Calculated properties

## (CH3)2NNH2* → CH3N(CH2)NH2* + H* on Ru(0001) precovered with 0.6 cymene nm⁻², 1.59 nm² cell, cymene: p-cymene
optB88-vdW//rev-vdW-DF2 results
remark: the same calculation in rev-vdW-DF2 missed its lab check on clean surfaces' barriers
transition-state energy relative to the adsorbed reactant: 0.71 eV

## α-cristobalite SiO2(101) slab with 4.9 single Si–OH groups per square nanometer of surface, reaction O-SnCl3* + H2O → O-SnCl2(OH)* + HCl (co-reactant's ligand exchange; following O-H* + SnCl4 → O-SnCl3* + HCl; the grafted Sn is bonded to one O of the surface), lateral cell size 1.63 nm²
transition-state theory on r²SCAN+rVV10 results
remark: this method missed its lab check on barriers; the products lie above the transition state
log_10 r for barrier crossing from the gas phase (r in s⁻¹ per unoccupied site, p = 1 Torr, T = 200 °C): 2.7
log_10 r for barrier crossing from the gas phase (r in s⁻¹ per unoccupied site, p = 1 Torr, T = 300 °C): 2.5
log_10 r for barrier crossing from the gas phase (r in s⁻¹ per unoccupied site, p = 1 Torr, T = 400 °C): 2.3
log10 k for the surface reaction of the adsorbed reactant (k in s⁻¹, 100 °C): 0.3
log10 k for the surface reaction of the adsorbed reactant (k in s⁻¹, 200 °C): 2.9
log10 k for the surface reaction of the adsorbed reactant (k in s⁻¹, 300 °C): 4.5

## amorphous SiCN:H with a hydrogen content of 21 at.% (simulation cell Si46N32C26H28), reaction Si-H + HBr → Si-Br + H2 of one molecule with one Si-H bond, one representative site, reacting bond 1.5 Å, attacked Si coordinated by H (1.50 Å) and 3 C (1.78, 1.82, 1.97 Å), leaving H by 1 Si
rev-vdW-DF2 on r²SCAN+rVV10 geometries results
remark: the same calculation in r2SCAN+rVV10 missed its lab check on reaction energies; the glass is a bond-switching model; this glass's gap and easiest reactions may be those of defects
reaction energy ΔE (from the isolated molecule and bare glass, byproduct released as gas, negative if favorable): -0.90 eV

## Zr-doped wurtzite AlN with Zr on 6.25% of cation sites and charge-compensating vacancies on 2.08% of cation sites, (0001) thin film, +3% epitaxial strain, one Al44Zr3N48 SQS supercell, lowest unconstrained path found for ferroelectric switching of 48 f.u.
LDA results
remark: not checked against measurements
ferroelectric switching barrier: 56.8 meV per formula unit

## IrAl (Pm-3m), Si diffusion by exchange with a vacancy, Al-site substitutional–vacancy pair, vacancy also on the Al site
r²SCAN results
remark: not checked against measurements; the ideal crystal is unstable in this method; an upper bound; activation energies built on it missed their lab check
Em (3D): 2.58 eV
highest saddle-point energy for solute jumps, relative to the most stable solute–vacancy pair: 1.73 eV

## HfSi2 (hafnium disilicide) (Cmcm), isolated [100] nanowire with a diameter of 0.58 nm, made, 6 atoms per unit cell, composition Hf2Si4
RPBE on rescaled r²SCAN geometries results
largest local magnetic moment on any atom: 0.13 Bohr magnetons
lowest site magnetic moment (largest moment taken as positive): 0.01 Bohr magnetons
Σμ_i over all atoms in the 6-atom cell: 0.39 Bohr magnetons

## GaAs (gallium arsenide), S_As-v_Ga, lowest formation energy configuration for each q
r²SCAN results
remark: the spin is unsure
algebraically smallest eigenvalue of Pij, the elastic dipole tensor, in the 0 charge state (positive if the crystal expands): -9.9 eV
middle principal value of the elastic dipole tensor Pij at q = 0 (positive = expands the crystal): -9.9 eV
largest principal value of the elastic dipole tensor in charge state 0 (positive for lattice expansion): -0.6 eV

## clean (10-10) surface of AlN, etch step *AlCl2 + Cl2(g) → *AlCl2-Cl + Cl (on 1 Al and 1 N), where Cl is shared with Al (Cl2 splitting its Cl-Cl bond; once the site has reacted with 2 Cl2), A = 0.93 nm² per surface cell
rev-vdW-DF2//r²SCAN+rVV10 results
remark: not checked against measurements
pre-reaction adsorption energy, negative for a bound state: -1.19 eV

## Pt grown on Pt(111) by thermal MeCpPtMe3/O3 ALD, doses: 10 Pa for 2 s then 100 Pa for 10 s, with 5 s purges
a mean-field microkinetic model on r²SCAN+rVV10//rev-vdW-DF2 (worse than guessing on published processes) results
remark: this model missed its lab check; depends on steps whose barriers are unknown; the model has no sink for the precursor's carbon, so any that stays limits growth; saturation is unsure, as dense layers rebuild the surface
T_min of the ALD window (scan range 50–400 °C): 150 °C

## reaction Ni(CH2CHCH2)(Cp)* → Ni(cyclo[CCHCHCHCH])(CH2CHCH2)* + H* on Ni-terminated δ-Ni2Si(100) (axes b < a < c) precovered with 4.8 I per nm², lateral cell area: 1.05 nm²
rev-vdW-DF2 results
remark: this method missed its lab check on clean surfaces' barriers; the layer rearranges into a higher form than its reference, and a lower one may exist; it binds differently on the clean surface
ETS(covered) − ETS(clean), both relative to the gas phase: 2.49 eV

## F-covered monoclinic ZrO2(-111), 18.0 F atoms/nm², reaction Zr* + 4 F* + 3 Ga(NMe2)3(g) → Zr vacancy + ZrF(NMe2)3(g) + 3 GaF(NMe2)2(g) at a top Zr atom (originally bonded to 6 F; already out on the surface, 6.4 Å from its lattice site), restructured surface, 1.33 nm² supercell
r²SCAN+rVV10 results
remark: this method missed its lab check on which materials etch; the last uptake includes an O atom's return to its site; the surface has many rebuilt forms, and lower ones may exist; the surface is metastable, as it has a lower form
overall reaction energy per atom removed: 3.87 eV

## single Mn atom adsorbed on a suspended 2H-WS2 monolayer
r²SCAN+rVV10 results
remark: not checked against measurements
binding energy of the free neutral atom to the sheet (positive if bound): 0.69 eV

## aqueous conversion of [Co(C7H3NO4)(H2O)3] (distorted octahedral, quartet, ligand bound by 2 carboxyl O and 1 ring N) to [Co(C7H3NO4)(H2O)4] (octahedral, quartet, ligand bound by 1 carboxyl O and 1 ring N), balanced by liquid water; ligand, in any protonation state: dipicolinate
PBE0-D3(BJ)/SMD//B3LYP-D4 with no outer waters results
remark: not checked against measurements
standard Gibbs free energy change at 25 °C: 17.6 kJ mol⁻¹

## rutile titanium dioxide, Mg_Ti-v_O, charge -1, spin 1/2, about C1 symmetry, nucleus: Ti with 6 O at 1.97 to 2.05 Å, with the most spin
PBEsol on HSE06 geometries results
remark: hardly checked against measurements for such a metal; much of the isotropic part may be the PAW potential's error; the orbital term is left out, and may be large
isotropic hyperfine parameter a for ⁴⁷Ti: 10.8 MHz

## bond scission of adsorbed CHCHCHCCHCH that gives CHCHCCHCCH* and H* on rhodium (100)
RPBE//rev-vdW-DF2 results
remark: not checked against measurements
ΔE_rxn (species adsorbed separately): -0.10 eV

## Σ3 (111) symmetric tilt grain boundary about the [1-10] axis in CsCl-type NiAl, with Co substituting for Ni, 1.76 solute atoms/nm²
LDA + Landauer transport results
remark: the same calculation in r2SCAN missed its lab check on pure metals' clean boundaries; what a magnetic solute adds depends strongly on the functional; the functionals differ on the solute's moment; may not be converged; its magnetic state is unsure
spin-up RA product: 1.46 fΩ m²
specific resistance for spin-down electrons: 1.46 fΩ m²